compound  system  theory  spin multiplicity of the ground state
gaseous Mo(O2CH)3⁻  anion of: tris(formato)molybdenum  ωB97M-V//ωB97X-D3(BJ)  5
gaseous ReOCl3⁺  cation of: trichlorooxorhenium  ωB97M-V//ωB97X-D3(BJ)  2